{"compound": "Mo1 S1 Se1", "space_group": "P-3m1", "system": "N substituting for Se", "method": "r2SCAN+rVV10 with HSE06 band edges", "(0/1-) level relative to the valence band maximum [eV]": 0.17, "(0/1-) level's depth below the conduction band minimum [eV]": 1.12}
{"compound": "ZnSe2O5", "space_group": "Pbcn", "system": "N on O's site, site 4c at 0 0.43 0.25", "method": "HSE06", "(3+/2+) level relative to the valence band maximum [eV]": 0.74, "(3+/2+) level's depth below the conduction band minimum [eV]": 3.67, "(0/1-) level relative to the valence band maximum [eV]": 1.29, "(0/1-) level's depth below the conduction band minimum [eV]": 3.12}
{"compound": "Hf3 N2 O3", "space_group": "Cm", "system": "Al substituting for Hf, site 2a: 0.73 0 0.88", "method": "HSE06", "(0/1-) level relative to the valence band maximum [eV]": 0.99, "(0/1-) level's depth below the conduction band minimum [eV]": 3.55}
{"compound": "perovskite BaZrS3", "system": "Cl substituting for S, multiplicity 4, Wyckoff letter c, fractional position 0.5, 0.25, 0.56", "method": "r2SCAN+rVV10 with HSE06 band edges", "(1+/0) level relative to the valence band maximum [eV]": 1.81, "(1+/0) level's depth below the conduction band minimum [eV]": 0.00}
{"compound": "In2Te3", "space_group": "I41md", "system": "Te vacancy, site 8b at 0 0.24 0.23", "method": "r2SCAN+rVV10 with HSE06 band edges", "(2+/0) level relative to the valence band maximum [eV]": 0.23, "(2+/0) level's depth below the conduction band minimum [eV]": 1.69, "(0/1-) level relative to the valence band maximum [eV]": 1.24, "(0/1-) level's depth below the conduction band minimum [eV]": 0.67, "(1-/2-) level relative to the valence band maximum [eV]": 1.33, "(1-/2-) level's depth below the conduction band minimum [eV]": 0.59}
{"compound": "chalcopyrite MgSnAs2", "space_group": "I-42d", "system": "interstitial H", "method": "DD-RSH-CAM", "(1+/1-) level relative to the valence band maximum [eV]": 1.29, "(1+/1-) level's depth below the conduction band minimum [eV]": 0.18}
{"compound": "Al2 As4 Ba2 Ca1", "space_group": "C2/m", "system": "Al-on-Ca antisite defect", "method": "HSE06", "(1+/0) level relative to the valence band maximum [eV]": 0.82, "(1+/0) level's depth below the conduction band minimum [eV]": 0.01}
{"compound": "Mg3BN3", "space_group": "P4/mmm", "system": "Si on B's site", "method": "r2SCAN with HSE06 band edges", "remark": "further charges may be stable", "(1-/2-) level relative to the valence band maximum [eV]": 1.09, "(1-/2-) level's depth below the conduction band minimum [eV]": 0.17}
{"compound": "Ag1 Al1 S1 Se1", "space_group": "Cc", "system": "N substituting for S", "method": "HSE06", "remark": "further charges may be stable", "(0/1-) level relative to the valence band maximum [eV]": 0.50, "(0/1-) level's depth below the conduction band minimum [eV]": 2.18}
{"compound": "As1 Ge1 P1 Zn1", "space_group": "Cc", "system": "Zn vacancy defect", "method": "HSE06", "(2+/0) level relative to the valence band maximum [eV]": 0.16, "(2+/0) level's depth below the conduction band minimum [eV]": 1.44, "(0/2-) level relative to the valence band maximum [eV]": 0.31, "(0/2-) level's depth below the conduction band minimum [eV]": 1.30}
{"compound": "Lu2SiO5", "space_group": "P21/c", "system": "P on Si's site", "method": "r2SCAN with HSE06 band edges", "(1+/1-) level relative to the valence band maximum [eV]": 4.97, "(1+/1-) level's depth below the conduction band minimum [eV]": 1.38}
{"compound": "Bi2 Ca2 Se5", "space_group": "P-3m1", "system": "F substituting for Se, crystallographic site 2d, x/a = 1/3, y/b = 2/3, z/c = 0.8", "method": "r2SCAN+rVV10 with HSE06 band edges", "remark": "further charges may be stable", "(1+/1-) level relative to the valence band maximum [eV]": 0.93, "(1+/1-) level's depth below the conduction band minimum [eV]": 0.51}